Simulation summary

ruthenium substituting for nickel at the Σ9 (221)[1-10] symmetric tilt grain boundary in CsCl-type NiAl, substituting on the most open Ni site, one solute atom per 0.74 nm²; DFT-r2SCAN (remark: not checked against measurements); impurity segregation energy with respect to a substitutional lattice site in bulk NiAl (negative if bound) 0.26 eV